Computed values

Q: What does PBEsol with a finer k-mesh on r2SCAN+rVV10 geometries give for a polar Pca2_1 ZrO$_2$(001) slab between the (110) faces of two tungsten electrodes shorted together (8 cation planes thick, bcc W strained to fit the film, abrupt single-domain model, polarization counted from cubic fluorite, with 1 O added for each outermost cation at its top interface, at the top electrode) (remark: the same calculation in r2SCAN+rVV10 missed its lab check; includes any change in the interface's bonding)?
A: The n-type SBH difference between polarization states (away from minus toward the electrode) is 0.52 eV.

Task: estimate the r2SCAN with half a core hole result for an O atom (neighbours Ga at 1.75 Å (which has 3 O), Zn at 1.98 Å (4 O), In at 2.25 Å (6 O); 3.41 Å from the defect) at an O vacancy (charge +2; the missing O was bonded to 2 In and 1 Ga; nearest metals Ga at 2.4 Å, In at 2.4 Å, In at 2.4 Å, Zn at 3.0 Å and In at 3.6 Å) in amorphous In-Ga-Zn oxide (In:Ga:Zn = 1:2:1) (remark: such values missed their lab check; a learned potential made the glass).
Answer: O K-edge absorption onset shift relative to the same atom without the defect -1.58 eV and shift of the intensity-weighted mean energy of the O K-edge absorption vs. the same atom with the defect absent -0.03 eV

Q: What does PBE0-D3(BJ) on r2SCAN+rVV10 geometries give for the reaction Ge-Se + H2O → Ge-OH + H-Se of one molecule with one Ge-Se bond in amorphous-phase GeSe (arithmetic mean across 2 typical bonds) (remark: the same calculation in r2SCAN+rVV10 missed its lab check on reaction energies; a learned potential made the glass; many such bonds gave no path)?
A: The ΔE$_{rxn}$ (vs. free molecule + empty glass, negative = favourable) is 1.07 eV.

Task: estimate the HISS result for interstitial C near the interface of Al2O3 on 4H-SiC(0001) (0.5 Å into the amorphous Al2O3 from interface 2, the C face, (000-1), of 4H-SiC against Al2O3, bonded to 1 C + 3 Si at charge +2, bonded to 2 Al + 1 C + 1 Si at charge -4, Fermi level at the VBM of 4H-SiC, against graphite) (remark: one site in one model; includes a wider rearrangement of the stack; involves a charge that breaks a bond of the interface's own; not converged with the cell's size; not checked against measurements).
Answer: E$_f$ (q = -1) 4.19 eV, E$_f$ (q = -2) 5.58 eV and E$_f$ (q = -3) 8.77 eV

Q: What does r2SCAN give for an O atom (bonded to 1 In, 1 Ga and 2 Zn; 2.56 Å from the defect) at an O vacancy holding one H (charge -1; as H on metal; the missing O was bonded to 2 In and 2 Zn; nearest metals In at 1.6 Å, In at 2.0 Å, Zn at 2.1 Å, Zn at 3.2 Å and Zn at 3.5 Å) in amorphous In-Ga-Zn oxide (In:Ga:Zn = 5:1:3) (remark: such values missed their lab check; a learned potential made the glass; metals trap two of the electrons, and in HSE06 such forms are almost never as stable as charge +1)?
A: The ¹⁷O quadrupolar coupling constant C_Q is 2.25 MHz and the η$_Q$ is 0.81.

Q: What does LAK on r2SCAN geometries give for an O atom (bonded to 3 In and 1 Ga; 3.58 Å from the defect) at an O vacancy (charge +2; the missing O was bonded to 1 In and 2 Ga; nearest metals Ga at 2.1 Å, Ga at 2.2 Å, In at 2.3 Å, Ga at 3.2 Å and In at 3.5 Å) in amorphous In-Ga-O with In:Ga = 2:1 (remark: such values missed their lab check; a learned potential made the glass)?
A: The ¹⁷O quadrupolar coupling constant C_Q is -3.33 MHz.

Task: estimate the rev-vdW-DF2 result for the band of the N-C stretch of CH2 bonded to C and N (mixed with the N-C stretch of CH3 bonded to N; the lower in wavenumber of 2 such; one mode per cell) at the reacting site after the step Ge-H* + Hf(NEtMe)4 → Ge-Hf(NEtMe)3* + HNEtMe on H/Ge(100)-(2×1) at 1 ML coverage (one H on each dimerized Ge) (A$_{cell}$ = 1.3 nm²) (remark: not checked against measurements; the product may have lower forms).
Answer: IR intensity per cell from the dynamic dipole normal to the surface 11 km/mol

Task: estimate the HSE06 result for V_Si with 4 H atoms added, near the interface of HfO$_2$ on Si(001) (depth 3.1 Å in the Si, upper (001) face against HfO$_2$, interface 1) (remark: one site in one model).
Answer: total spin magnetization in charge state 0 0.00 Bohr magnetons

Task: estimate the CCSD(T)//ωB97X-D3(BJ) result for the gas-phase dissociation Se(NH2)(NEt2) → Se(NEt2) + NH2 (remark: not checked against measurements).
Answer: bond dissociation energy at 0 K 2.20 eV

Task: estimate the r2SCAN result for S diffusion along the Σ13 (431)[-111] symmetric tilt grain boundary in fcc Cu (remark: this method missed its lab check).
Answer: substitutional S energy relative to the most stable S site there 0.00 eV, relative stability of the S_Cu–V_Cu pair (energy above the most stable S state there) 0.16 eV and ΔE of the S interstitial or interstitialcy vs. the most stable S configuration there 0.30 eV

Task: estimate the result of a mean-field microkinetic model on RPBE//rev-vdW-DF2 (worse than guessing on published processes) for the TaSi$_2$ film grown by thermal ALD from sequential TaI$_5$ and SiH$_3$CH$_3$ exposures, in that order, on Si-terminated TaSi$_2$(10$\bar{1}$2) (doses: 10 Pa for 2 s then 100 Pa for 10 s, with 5 s purges) (remark: this model missed its lab check; growth from the precursor alone may be false; some by-products' volatility is assumed; saturation is unsure, as dense layers rebuild the surface; no growth of TaSi2, with solid C favoured; that may be false, as this functional puts deposition too far uphill).
Answer: net Si atom uptake per ALD cycle at 200 °C 0.0059 atoms/nm²

Task: estimate the PBEsol result for the band of the O-H stretch of weakly hydrogen-bonded OH bonded to Si (the lower in wavenumber of 2 such; 2 modes per cell) at the reacting site after the step O-H* + RuCpEt(CO)2 → O-Ru(C5H5)(CO)2* + C2H6 on hydroxylated α-cristobalite SiO$_2$(101) (single silanols, 4.9 OH/nm²) (A$_{cell}$ = 1.6 nm²) (remark: the product may have lower forms).
Answer: d$_{avg}$ of the bonds involved in the stretching mode 0.979 Å

Q: What does HSE06 give for interstitial O near the interface of amorphous HfO2 on amorphous In2O3 (1.0 Å into the amorphous In2O3 from interface 1, bonded to 1 Hf + 2 In at charge +2, bonded to 2 Hf + 2 In at charge -2) (remark: one site in one model; the defect moves or rebonds away from this site; its depth differs with its charge)?
A: The total spin magnetization in charge state -2 is 0.00 Bohr magnetons, the d(O–In), shortest bond of the O atom, q = -2 is 2.169 Å and the net atomic charge on the O atom from IAO population analysis, charge state -2 is -0.81 e.

Task: estimate the optB86b-vdW on r2SCAN geometries result for sodium diffusion via vacancies in cubic Nb (Im$\bar{3}$m) (occupying the Nb lattice site, associated with a missing Nb atom) (remark: not checked against measurements).
Answer: activation energy for migration in three dimensions 0.72 eV, peak energy of the highest impurity–vacancy exchange step, measured from the most strongly bound impurity–vacancy pair 0.10 eV and solute–vacancy binding energy (positive = attractive) 0.55 eV

Q: What does HSE06 ΔSCF on r2SCAN geometries give for Ge on Si's site next to vanadium (V, which isn't a vacancy) on Si's site in 4H-SiC (P63mc) (4H polytype, charge +1, on the Si site with 4 C at 1.89 to 1.90 Å and the Si site with 4 C at 1.88 to 1.89 Å, atom: V with 4 C at 1.92 Å, part of the defect) (remark: such values missed their lab check, which had only other elements)?
A: The V 2p CLS vs. substitutional vanadium (V) on the Si site in charge state +1 is 0.03 eV.

Task: estimate the r2SCAN result for a defect pair of carbon incorporated on the boron sublattice and silicon incorporated on the boron sublattice (CB–SiB) in c-BN (charge 0, Cs symmetry, atom: the defect's Si, with 4 N and 1 C as neighbours).
Answer: single-atom spring constant k$_{max}$ along the stiffest direction with all other atoms clamped 53.4 eV/Å², self-force constant along the middle principal axis with the rest of the lattice frozen 51.8 eV/Å² and minimum principal value of the onsite force-constant tensor Φ$_{ii}$ (all other atoms clamped) 37.2 eV/Å²

Task: estimate the binary-encounter-Bethe (BEB) theory on Hartree-Fock orbitals with an ωB97M-V threshold result for gaseous Te(NH2)(NEt2) (name: amido(diethylamido)tellurium) (remark: this method missed its lab check).
Answer: total electron-impact ionization cross section at the peak 20.1 Å²

Q: What does r2SCAN give for wurtzite AlN with Zn on 8.33% of the cation sites and Zr on 8.33% of the cation sites ((0001) film at +1% biaxial strain, one quasi-random Al40Zn4Zr4N48 cell, uniform polarization reversal through the layered hexagonal structure) (remark: the same calculation in r2SCAN+rVV10 missed its lab check; real films switch at far lower fields)?
A: The intrinsic coercive field from the maximum slope of the switching path, forward is 27.1 MV/cm and the intrinsic E$_c$ from the steepest slope of the path (backward) is 27.2 MV/cm.

Q: What does HSE06 give for Pt migration by the interstitial mechanism in ZrSiO4 (I41/amd) (path: the lowest for long-range travel along one line, charge 0) (remark: a rival form or path lies close; not checked against measurements)?
A: The lowest principal value of the elastic dipole difference, saddle point minus orientation-averaged ground state (positive = expansive) is -0.1 eV, the intermediate principal value of the saddle-point elastic dipole tensor relative to the orientation-averaged ground state (positive = expansive) is 0.8 eV and the max. principal value of the migration dipole tensor, transition state minus orientational average of the ground state (> 0 for expansion) is 6.1 eV.

Q: What does LDA give for Ba/Hf co-doped SrTiO$_3$ perovskite (1 Ba replacing Sr and 1 Hf replacing Ti per 8 f.u.) (one quasi-random cell, stress-free, space group R3, pseudocubic axes a ≤ b ≤ c) (remark: the same calculation in r2SCAN+rVV10 missed its lab check; the cell is polar, so this may be a frozen ferroelectric's response; omits the quantum motion that keeps real SrTiO3 non-polar)?
A: The soft-mode wavenumber along a is 84 cm^-1, the frequency of the soft mode polarized along b is 84 cm^-1, the soft-mode frequency along the c axis is 84 cm^-1, the fraction of the a-axis ionic permittivity due to the soft mode is 0.13, the relative weight of the soft mode in the phonon part of the permittivity (E ∥ b) is 0.13 and the fraction of the c-axis ionic permittivity due to the soft mode is 0.13.

Q: What does DD-PBE0 on HSE06 geometries give for Na on Mg's site in MgO (Fm-3m) (charge 0, spin 1/2, about Cs symmetry, nucleus: Na with 6 O at 2.17 to 2.23 Å, part of the defect, 2.23 Å from the atom with the most spin) (remark: HSE06, which gave the structure, may spread the hole too far; its structure isn't quite that of the measured centre)?
A: The ²³Na NQCC is 3.34 MHz and the atomic spin population (Voronoi partitioning) is 0.005 electrons.

Task: estimate the HSE06 on r2SCAN geometries result for an O atom (bonded to 4 Zn; 3.99 Å from the defect) at interstitial H (charge -1; as a hydroxyl; nearest metals Zn at 2.4 Å, Zn at 2.6 Å, Zn at 2.7 Å, Zn at 2.9 Å and Zn at 3.0 Å) in amorphous In-Zn-O with In:Zn = 1:5 (remark: such values missed their lab check; a learned potential made the glass; it may ionize in a larger cell; metals trap two of the electrons, and in HSE06 such forms are almost never as stable as charge +1).
Answer: ¹⁷O quadrupolar coupling constant C_Q -1.92 MHz

Q: What does harmonic transition-state theory on RPBE//rev-vdW-DF2 give for the reaction MoH2Cp2* → MoHCp2* + H* on Mo(110) precovered with 4.6 H per nm² (lateral cell area: 1.75 nm²) (remark: an adsorbate's ring lies on the surface, and has nearly left its metal; may be too fast, as any rise to the separated fragments isn't counted)?
A: The log10 of the forward rate constant in s⁻¹ at 200 °C is 11.8, the log10 of the forward rate constant in s⁻¹ at 300 °C is 12.0 and the log10 of the forward rate constant in s⁻¹ at 400 °C is 12.2.

Task: estimate the HSE06 on r2SCAN+rVV10 geometries result for polar orthorhombic (Pca21) Hf$_{0.5}$Zr$_{0.5}$O$_2$ with Mg on 3.12% of the cation sites and compensating vacancies on 1.56% of the O sites ((001) epitaxial film, biaxial strain of +1%, alloy modelled by one Zr$_{16}$Hf$_{15}$MgO$_{63}$ SQS, spatially uniform switching via a tetragonal structure) (remark: not checked against measurements).
Answer: switching barrier E$_b$ 48.3 meV per formula unit

Task: estimate the r2SCAN-D4//ωB97X-D3(BJ) result for the gas-phase ion-pair formation e⁻ + MgCp(SiH3) → Mg(SiH3)⁺ + Cp⁻ + e⁻ (remark: not checked against measurements).
Answer: 0 K thermochemical limit for the reaction 8.42 eV

Task: estimate the rev-vdW-DF2 result for the band of the scissor of NH2 bonded to Si (3 modes per cell) at the reacting site before the step N-H* + Mo(NtBu)2(NMe2)2 → N-Mo(NtBu)2(NMe2)* + HNMe2 on β-Si$_3$N$_4$(0001) with 6.0 NH$_2$/nm² and 6.0 NH/nm² (A$_{cell}$ = 1.5 nm²) (remark: such values missed their lab check in r2SCAN+rVV10).
Answer: harmonic freq. (intensity-weighted avg.) 1480 cm^-1

Task: estimate the DD-r2SCAN result for silver incorporated on the zirconium sublattice (AgZr) in m-O$_2$Zr (μ$_{tot}$(q = -2) = 1 μB, μ$_{tot}$(q = -3) = 0 μB) (remark: the host also self-traps holes; such values missed their lab check).
Answer: E$_{em}$^vert (h⁺ capture, initial q = -3) 2.04 eV and vertical photoionization energy for hole emission from charge state -2 4.45 eV

Q: What does optB88-vdW//rev-vdW-DF2 give for the reaction Ni(dmap)2* → Ni(dmap)* + dmap* on Ni/Si-terminated NiSi(111) precovered with 2.6 N(CH3)2 per nm² (1.54 nm² cell, dmap: 1-dimethylamino-2-propoxide) (remark: the same calculation in rev-vdW-DF2 missed its lab check on clean surfaces' barriers; the layer rearranges into a higher form than its reference, and a lower one may exist; the clean surface was searched harder than the layer)?
A: The ΔE$_a$,app (covered − clean), with gas-phase reference states is 1.85 eV.

Q: What does RPBE on r2SCAN geometries give for beryllium diffusion via vacancies in hexagonal B$_2$Hf (P6/mmm) (substitutional on the Hf site, paired with a Hf vacancy, chemical potentials limited by the elemental phases or spontaneous vacancy formation, competing compounds neglected) (remark: the same calculation in r2SCAN missed its lab check; may not be converged with the cell's size; diffusion in real samples may be far faster)?
A: The diffusion activation energy at the equilibrium vacancy concentration under Hf-rich conditions is 8.78 eV and the diffusion activation energy at the equilibrium vacancy concentration under B-rich conditions is 5.85 eV.

Q: What does PBE0-D3(BJ)//ωB97X-D3(BJ) give for the gas-phase dissociative ionization e⁻ + HfCl3(hmds) → HfCl2(hmds)⁺ (rearranged) + Cl + 2 e⁻ (hmds: bis(trimethylsilyl)amido) (remark: not checked against measurements)?
A: The 0 K thermochemical limit for the reaction is 10.57 eV.

Task: estimate the HSE06 result for an O atom (bonded to 1 O at 1.48 Å and 2 In at 2.07 to 2.44 Å; 2.8 Å from the defect's centre; 5.8 Å into the amorphous InGa3Zn2O8 from the other interface) at interstitial O (charge 0; 6.4 Å into the amorphous InGa3Zn2O8 from the interface) in a stack of amorphous Al$_2$O$_3$ film on amorphous InGa$_3$Zn$_2$O$_8$ (remark: one small model of the interface; includes a wider rearrangement of the stack; atoms move off their sites).
Answer: ground-state IAO charge of O -0.46 e

Q: What does HSE06 on r2SCAN geometries give for an O atom (bonded to 2 In and 1 Ga; 2.75 Å from the defect) at interstitial H (charge -1; as H on metal; nearest metals In at 1.8 Å, Zn at 1.9 Å, Ga at 2.3 Å, In at 2.6 Å and In at 3.5 Å) in amorphous In-Ga-Zn oxide (In:Ga:Zn = 2:3:1) (remark: such values missed their lab check; a learned potential made the glass; usually not the lowest form at this charge; includes a lasting rearrangement of the glass)?
A: The ¹⁷O quadrupolar coupling constant C_Q is 4.09 MHz.